AM05 predicts that rhombohedral LiLaTe2 [R-3m, no. 166] has an energy of formation of -1.4 eV/atom. PET-OMat-S (machine-learned potential) gives Y4AsSb2Se [Imma] (Imma order with 46% unlike pairs) an energy of formation of -1.4 eV/atom. DFT (r2SCAN) predicts that Mn4Co3Ni [P4/mmm] has an energy of formation of -0.2 eV/atom. vdW-DF-cx predicts that triclinic C12H8Br2CuN4 [P-1, no. 2] (remark: doubtful: it includes the strain energy of another functional's geometry) has an energy of formation of 0.1 eV/atom. DFT (PBEsol) gives tetragonal ordered GaAs0.25Sb0.75 [I-42m, no. 121] an energy of formation of -0.2 eV/atom. DFT (r2SCAN) predicts that monoclinic TaW2Ti4V2 [C2/m, no. 12] has an energy of formation of 0.0 eV/atom. WC predicts that IrGa2Al6 [P-62m] (remark: doubtful: it includes the strain energy of another functional's geometry) has an energy of formation of -0.3 eV/atom. GAM predicts that tetragonal Hf2MnCdC [P4/mmm, no. 123] (remark: doubtful: a missing or small moment may come from starting with too little spin, or none) has an energy of formation of 0.1 eV/atom. AM05 predicts that palmierite-type K2PbMo2O8 (remark: doubtful: it includes the strain energy of another functional's geometry) has an energy of formation of -2.0 eV/atom. vdW-DF2 predicts that tetragonal BaMn2Si2 [I4/mmm, no. 139] (remark: doubtful: it includes the strain energy of another functional's geometry) has an energy of formation of -0.2 eV/atom. r²SCAN+D3(BJ) predicts that triclinic C3H3N7S3 [P-1, no. 2] has an energy of formation of 0.3 eV/atom. DFT (PBEsol) predicts that Mn6S3SeTe2 [Cm] has an energy of formation of -0.2 eV/atom. DFT (r2SCAN) gives scheelite-type calcium selenate an energy of formation of -1.8 eV/atom. In the lab, CaSeO4 (phase not stated) shows a formation enthalpy of -265.25 kcal/mol (298 K). SevenNet-0+D3(BJ) (machine-learned potential) gives trigonal Ca2ZnO3 [P-3m1, no. 164] an energy of formation of -2.5 eV/atom. DFT (PBEsol) gives tetragonal La2RhIn4Ge2 [I4/mmm, no. 139] an energy of formation of -0.6 eV/atom. DFT (r2SCAN) predicts that ScCoBC [Pmm2] has an energy of formation of -0.3 eV/atom. DFT (PBEsol) gives tetragonal scandium dioxide [P4_2/mnm, no. 136] an energy of formation of -2.5 eV/atom. DFT (PBEsol) gives MoMnGe [P-62m] an energy of formation of -0.1 eV/atom. hybrid DFT (HSE06) gives rhombohedral CaAg4P2 [R-3m, no. 166] (remark: doubtful: it includes the strain energy of another functional's geometry) an energy of formation of -0.3 eV/atom. DFT (r2SCAN) gives rhombohedral Ti3Ag3Ir2 [R-3m, no. 166] an energy of formation of -0.1 eV/atom. DFT (r2SCAN) gives hexagonal Ta6GaSi [P-6m2, no. 187] an energy of formation of -0.1 eV/atom. hybrid DFT (HSE06) predicts that cubic Rb2InBiI6 [Fm-3m, no. 225] has an energy of formation of -1.0 eV/atom. DFT (r2SCAN) predicts that monoclinic ordered LiGaS1.5Te0.5 [C2, no. 5] has an energy of formation of -1.1 eV/atom. hybrid DFT (HSE06) gives KNaSr2Cl6 [R3] an energy of formation of -2.4 eV/atom.